transition-state theory on PBEsol with r²SCAN+rVV10's prefactor gives a single S adatom on W(110) (remark: the same calculation in r2SCAN+rVV10 missed its lab check on barriers) a hop frequency per pathway in the easiest direction at 25 °C of 2.7 s⁻¹, a hop frequency per pathway in the easiest direction at 100 °C of 620 s⁻¹, a hop frequency per pathway in the easiest direction at 250 °C of 310000 s⁻¹ and a hop frequency per pathway in the easiest direction at 400 °C of 9.7e+06 s⁻¹.

TASK gives a P-site vacancy with F added, near the interface of Al2O3 on InP(001) terminated by In (interface 1 (cation-terminated upper (001) face of InP under Al2O3), 2.0 Å into InP) (remark: one site in one model; includes a wider rearrangement of the stack; its depth differs with its charge; the same calculation in HSE06 missed its lab check) a defect transition level (+2/0) above EV of InP of 0.36 eV and a defect transition level (0/-2) above EV of InP of 1.62 eV.

r²SCAN+rVV10 on r²SCAN geometries predicts that one impact of a neutral 5 eV H atom on monolayer of WSe2 (incident along the normal, on a line that passes 0.51 Å from Se at the top and 1.48 Å from W 1.7 Å below the top, slab at 0 K, at the moment of the greatest force on the projectile) (remark: not checked against measurements; one trajectory, not a mean) has a potential energy relative to the slab at rest and the projectile at infinity of 3.60 eV.

a mean-field microkinetic model on RPBE//rev-vdW-DF2 (worse than guessing on published processes) gives thermal-mode ALD Mo on Mo(111) (precursor: MoF6, co-reactant: Si2H6) (doses: 10 Pa for 2 s then 100 Pa for 10 s, with 5 s purges) (remark: this model missed its lab check; some by-products' volatility is assumed; saturation is unsure, as dense layers rebuild the surface; no growth of Mo, with solid Mo5Si3 favoured; that may be false, as this functional puts deposition too far uphill) a net growth per cycle (GPC) of Mo at 100 °C of 0.00 atoms/nm².

rev-vdW-DF2 gives the bilayer of MoSSe (Se-Mo-S from the bottom) over MoSSe (S-Mo-Se from the bottom) along the sliding path from AbA BcB to AbA CaC (vertical pressure Pz = 4 GPa, site labels in bottom-up order, uppercase anions) (remark: not checked against measurements; sensitive to the choice of valence shells) a sliding energy barrier of 39.47 meV per unit cell, a sliding barrier per area ΔE/A of 4.375 meV/Å^2 and a τ_max for interlayer sliding of 1180 MPa.

binary-encounter-Bethe (BEB) theory on G0W0 levels//ωB97X-D3(BJ) predicts that gaseous Ti(SiCl3)Cl3 (name: trichloro(trichlorosilyl)titanium) (remark: not checked against measurements) has a σ_ion (total, electron impact, 12 eV) of 0.226 Å², a σ_ion (total, electron impact, 15 eV) of 3.25 Å², a σ_ion (total, electron impact, 20 eV) of 9.88 Å², a σ_ion (total, electron impact, 30 eV) of 18.4 Å², a σ_ion (total, electron impact, 50 eV) of 25.0 Å² and a σ_ion (total, electron impact, 70 eV) of 26.1 Å².

rev-vdW-DF2//r²SCAN+rVV10 gives the reaction Cl* + H* → HCl(g) (recombinative desorption) at neighbouring atoms of two dimers in one row (Ge-Cl and Ge-H) on otherwise clean Ge(001)-2×1, with one P atom as the first atom's partner in its dimer (2.56 nm² cell) (remark: not checked against measurements) a ΔE to the non-interacting products (reaction energy) of 1.71 eV, a reaction energy to the adsorbed products, before desorption of 1.38 eV and a desorption energy of the gas-phase product of 0.33 eV.

harmonic transition-state theory on r²SCAN+rVV10//rev-vdW-DF2 gives the reaction Mo(NH2)(PF3)4* → Mo(PF3)4* + NH2* on Mo/N-terminated β-Mo2N(001) (remark: the same calculation in rev-vdW-DF2 missed its lab check on barriers; only an estimate, as no saddle converged) a log10 of the forward rate constant in s⁻¹ at 200 °C of 3.6, a log10 of the forward rate constant in s⁻¹ at 300 °C of 5.4, a log10 of the forward rate constant in s⁻¹ at 400 °C of 6.6 and a log10(k_rev/s⁻¹) at 300 °C, per site at unit coverages of 4.1.

HSE06-D3(BJ)//r²SCAN+rVV10 gives the etch step (*O)3SiF + CF4(g) → (*O)2SiF2 + *OCF3 (CF4 breaking the Si-O back bond) on amorphous SiO2 surface with 4.1 fluorine atoms per square nanometer (at the Si atom initially bonded to one F (1.56 Å) and three O (1.61, 1.62, 1.64 Å), 1.64 Å bond cleaved, 1.45 nm² surface cell) (remark: one edge is a state of the slab's back; one patch of a glass that a learned potential made; one site of one small amorphous model; the surface is metastable, as it has a lower form) a theoretical E_gap (thin slab, incl. surface states, before reaction) of 7.63 eV, a slab valence band maximum (VBM) including surface states, relative to vacuum, before reaction of -9.82 eV, an E_LUMO (slab, before reaction, vs. vacuum) of -2.19 eV, a theoretical E_gap (thin slab, incl. surface states, TS) of 3.46 eV and a theoretical post-reaction thin-slab bandgap (products adsorbed, surface states included) of 7.74 eV.

r²SCAN+rVV10//rev-vdW-DF2 predicts that CH3CNCH3(a) → CH3NCCH2(a) + H(a) on the Al-terminated (10-11) face of Ni2Al3 (remark: the same calculation in rev-vdW-DF2 missed its lab check) has an Ea from the adsorbed reactant of 1.17 eV.

B3LYP-D4/C-PCM predicts that TS1 for Sc–N cleavage by HF in the ScN cluster model ScF2(H2O)-NHSc(OH)2(H2O) in aqueous solution (3 further explicit waters, etchant at 1 mol/L, a path on which the metal first binds the new group; at this point: Sc-F forms) has an internuclear distance of the scissile Sc–N bond to the leaving group of 2.191 angstrom, a modulus of the imaginary frequency ωi of 120 1/cm, a scandium–fluorine separation along the forming bond of 2.784 angstrom and a bond angle between the attacking and departing groups of 77 °.

r²SCAN+rVV10 gives CoCp2 adsorbed on amorphous Al2O3 with 7.2 F per nm² (coverage 0.90 per nm², intact) (remark: one small patch, and a learned potential made the glass; the surface is metastable, as it has a lower form) a shortest C(adsorbate)-Al(surface) bond length of 2.21 angstrom, a largest change in cobalt-carbon bond length on adsorption of 0.122 angstrom and a largest change in C-C bond length on adsorption of 0.052 angstrom.

PBEsol on HSE06 geometries predicts that F on O's site next to Sc on Zr's site in monoclinic ZrO2 [P21/c] (charge +1, spin 1/2, on the O site with 3 Zr at a mean 2.09 Å, about C1 symmetry, nucleus: Sc with 6 O at 2.08 to 2.22 Å and 1 F at 2.19 Å, part of the defect, 2.16 Å from the atom with the most spin) (remark: not checked against measurements) has a nuclear quadrupole coupling constant of ⁴⁵Sc of -16.7 MHz.

ωB97M-V/C-PCM//B3LYP-D4 gives aqueous Sc-O scission with the HF/H3O⁺ pair as the etchant (ScF2(H2O)-OSc(OH)2(H2O) cluster for Sc2O3) (3 more waters included explicitly, 1 mol dm⁻³ etchant with its components already associated, metal first takes up the new ligand) (remark: this method missed its lab check; includes the metal's uptake of water; the metal may hold too few waters; forms with a further bridge, which can be much lower, were left out) a complexation free energy at 25 °C (reactant complex minus separated reactants) of -203.4 kJ mol⁻¹.

HSE06 predicts that F on O's site next to Lu on Hf's site in monoclinic HfO2 [P21/c] (charge -1, spin 1/2, on the O site with 3 Hf at a mean 2.08 Å, about C1 symmetry, nucleus: F with 2 Hf at 2.16 to 2.22 Å, 1 Lu at 2.23 Å and 1 O at 2.48 Å, part of the defect, 2.16 Å from the atom with the most spin) has a Voronoi atomic spin population ρ of 0.010 electrons and an atomic p spin population ρp (PAW sphere) of 0.001 electrons.

RPBE//r²SCAN+rVV10 predicts that the reaction Br(surface) + HF(g) → F(surface) + HBr(g) on Si(100)-(2×1), with one Br on each dimer atom, after replacing 0.8 Br per nm² by F (1.18 nm² cell) (remark: r2SCAN+rVV10 missed its lab check on metals) has an average ΔE of reaction over the coverage range from zero to the present coverage of -0.38 eV.

HISS + transition-state theory with a kT/h prefactor gives an O vacancy near the interface of Al2SiO5 on GaN(0001) (1.1 Å into the amorphous Al2SiO5 from interface 2, the N face, (000-1), of GaN against Al2SiO5, total charge 0, reaction: among the atoms of the O vacancy + H2, a step that breaks Al-Si and H-H and forms Al-H, Al-H, Al-H, O-Si and Si-H) (remark: one path at one site in one model; a more direct path may be much lower; not checked against measurements) a log₁₀ of the forward reaction rate (s⁻¹) including zero-point energy at 125 °C of -14.0, a log₁₀ of the forward reaction rate (s⁻¹) including zero-point energy at 400 °C of -2.8, a log10 of the ZPE-corrected reverse rate constant in s⁻¹ at 125 °C of -16.1 and a log10 of the ZPE-corrected reverse rate constant in s⁻¹ at 400 °C of -4.0.

PBE0-D3(BJ)/SMD//B3LYP-D4 gives the breaking of the germanium-germanium bond in Ge(GeH3)2F-GeH3 (a molecular model of germanium) by the OH⁻ ion in water (3 additional explicit water molecules, 1 M etchant, associative mechanism) (remark: this method missed its lab check; ωB97M-V's barriers for Ge and SiGe are far above those from measured etch rates) a largest free energy barrier at 25 °C measured from the reactants or any preceding minimum of 83.5 kJ mol⁻¹ and a log10 of the per-bond transition state theory rate in s⁻¹ at 25 °C in 1 M etchant of -1.8.

r²SCAN predicts that an O atom (bonded to 1 In, 1 Ga and 1 Zn; 2.56 Å from the defect) at an O vacancy holding two H (charge 0; as two H on metals; the missing O was bonded to 2 In and 1 Ga; nearest metals Ga at 1.8 Å, In at 2.1 Å, In at 2.5 Å, Ga at 3.0 Å and Zn at 3.0 Å) in amorphous oxide with a metal composition of In:Ga:Zn = 2:3:1 (remark: such values missed their lab check; a learned potential made the glass) has a ¹⁷O C_Q of 5.52 MHz and a quadrupolar asymmetry parameter ηQ of 0.47.

DD-r²SCAN predicts that P on Si's site next to a vacancy of Ge in zinc-blende SiGe [F-43m] (an ordered alloy, net spin 0 μB at charge -1 and 1 μB at charge -2) (remark: the same atoms are lower as another defect) has a (-/2-) double acceptor level above the valence band of 1.00 eV and a (-/2-) double acceptor level below the conduction band of 0.10 eV.

ωB97M-V/SMD//B3LYP-D4 predicts that the aqueous cleavage of the Si-N bond of SiF3-N(SiH3)2 (a cluster model of silicon nitride) by OH⁻ (6 further explicit waters, etchant at 1 mol/L, associative path) (remark: this method missed its lab check; no saddle was found, so a constrained structure stands in for it) has a first transition-state Gibbs energy referenced to infinitely separated reactants (silicon–oxygen bond formation and 2 hydrogen transfers, 25 °C) of 32.4 kJ mol⁻¹.

r²SCAN molecular dynamics predicts that the recoil ejection of Al from the surface of (111)-oriented aluminum with 1.2 × 10¹⁴ oxygen atoms/cm² added to its bare surface (0 K, 0.83 nm² cell, Al kicked outward along the normal, 9 Al-Al and 1 Al-O bonds to the surface, 0.76 Å below the topmost atom) (remark: not checked against measurements) has an estimated final outward KE of ejected Al following a recoil of 5.224 eV of 0.00 eV and an estimated final outward KE of ejected Al following a recoil of 7.224 eV of 2.20 eV.

HSE06 on r²SCAN geometries predicts that an O atom (bonded to 2 Ga and 1 Zn; 3.05 Å from the defect) at an O vacancy (charge +2; the missing O was bonded to 2 Ga and 1 Zn; nearest metals Ga at 2.1 Å, Ga at 2.4 Å, Ga at 2.8 Å, Ga at 3.0 Å and Zn at 3.2 Å) in amorphous oxide with a metal composition of In:Ga:Zn = 1:4:1 (remark: such values missed their lab check; a learned potential made the glass) has a ¹⁷O C_Q of 6.02 MHz.

harmonic transition-state theory on RPBE//rev-vdW-DF2 gives H transfer to the surface, AlH2(N(CH3)3)* → AlH(N(CH3)3)* + H*, on Al-terminated NiAl(100) a log10 of the forward rate constant in s⁻¹ at 200 °C of 10.6, a log10 of the forward rate constant in s⁻¹ at 300 °C of 11.1, a log10 of the forward rate constant in s⁻¹ at 400 °C of 11.4 and a log10(k_rev/s⁻¹) at 300 °C, per site at unit coverages of 8.4.

DD-r²SCAN predicts that a defect pair of Ca replacing Ga and a vacant Ga site (Ca_Ga–Va_Ga) in monoclinic Ga2O3 (at Ga sites with 4 O neighbors (average 1.84 Å) and 4 O neighbors (average 1.84 Å), spin moment 3 μB in the +3 charge state and 4 μB in the +2 charge state) (remark: it has rearranged away from the named sites; the same atoms are lower as another defect; the spin is unsure; one charge is never the lowest (negative U); one vibration describes it poorly; from an extrapolated curve; such values missed their lab check) has a Huang-Rhys parameter for charge state +3, from the relaxed geometry of charge state +2 of 25 and a Huang-Rhys parameter for charge state +2, from the relaxed geometry of charge state +3 of 150.

HSE06 on r²SCAN geometries predicts that Si3Ge in the P-4m2 structure with 4.17% Tl occupancy of the Si sublattice (1.5×10²¹ cm⁻³) (ordered alloy, neutral dopant supercell, mm2 site bonded to 2 Si and 2 Ge, cell not relaxed after doping (undoped r2SCAN lattice), no spin-orbit) (remark: not checked against measurements; another form is close in energy, and other methods may prefer it; the band is ill-defined at some k-points; the mass is rough, as the band is strongly mixed) has a carrier group velocity at the Fermi surface divided by that of the pristine host band, corrected for the array's zone folding of 0.98.

LAK on r²SCAN geometries predicts that a Ga atom (bonded to 5 O; 3.70 Å from the defect) at an O vacancy holding two H (charge 0; as two H on metals; the missing O was bonded to 3 Ga; nearest metals Ga at 1.7 Å, Ga at 1.9 Å, Ga at 2.1 Å, Zn at 2.9 Å and Ga at 3.0 Å) in amorphous gallium-zinc oxide (5:1 Ga:Zn) (remark: such values missed their lab check; a learned potential made the glass) has a ⁷¹Ga NMR quadrupolar coupling parameter C_Q of -16.3 MHz.

rev-vdW-DF2 predicts that the surface reaction cyclo[CH(SiH2)CHCHCHCH]* → (C5H5)* + SiH2* over the Si/Ti-terminated (0001) plane of Ti5Si3 (remark: not checked against measurements; the program warned about an electronic state) has a ΔE_rxn (species adsorbed separately) of -1.04 eV.

DD-RSH-CAM gives Bi on Sb's site in Al8SbAs7 [F-43m] (an ordered alloy) a Bi–Al nearest-neighbour bond length for charge 0 of 2.63 angstrom and a distance of the Bi atom from the lattice site, charge 0 of 0.01 angstrom.

rev-vdW-DF2 gives atomic iodine adsorbed on the Si-terminated (10-12) surface of NbSi2 with 3.9 preadsorbed N(CH3)2 per nm² (slab area 1.53 × 10⁻¹⁴ cm² per cell) (remark: this method missed its lab check on clean surfaces) an adsorption energy (negative values indicate binding) of -2.50 eV and a shift in adsorption energy vs. the clean surface (positive if weaker) of 0.31 eV.

B3LYP-D4/C-PCM predicts that the wet-etch step in which aqueous HF2⁻ breaks the Zr-O bond of the ZrO2 cluster model Zr(OH)3-OZr(OH)3 (without additional explicit water molecules, etchant 1 mol L⁻¹, route in which the metal binds the incoming group first) (remark: this method missed its lab check; the metal has fewer neighbors than in many solids, so may react far more easily than its film; the metal may hold too few waters; with so few waters the barrier may be far off; ωB97M-V's barriers on metals are below measured ones; forms with a further bridge, which can be much lower, were left out) has a ΔG at 25 °C from the lower to the upper of the two points defining the ωB97M-V barrier of 70.6 kJ mol⁻¹.

HSE06 on r²SCAN+rVV10 geometries gives Ga-doped polar orthorhombic Hf0.25Zr0.75O2 (Pca2₁) with Ga on 12.5% of cation sites and charge-compensating vacancies on 3.12% of O sites (fully relaxed, single Zr21Hf7Ga4O62 SQS) (remark: not checked against measurements; the polar phase is strongly distorted) a theoretical E_gap (counting any defect levels) of 5.4 eV.